When the Σ43 (335)[1-10] symmetric tilt grain boundary in fcc Cu (tensile loading along the GB normal, 0 K, lateral cell constrained, 44 sites, minimum in-plane width 2.5 Å, GBs 12 Å apart) is calculated with DFT-PBEsol (remark: not checked against measurements; the cell's two boundaries interact), the relative change in ideal tensile strength versus bulk loaded along the same direction in the primitive cell is -21.3 %.
When the (103)[010] symmetric tilt grain boundary in C11b MoSi2 (tensile loading along the GB normal, 0 K, lateral cell constrained, 36 sites, minimum in-plane width 3.2 Å, GBs 12 Å apart) is calculated with DFT-r2SCAN (remark: not checked against measurements), the relative change in ideal tensile strength versus bulk loaded along the same direction in the primitive cell is -17.0 %.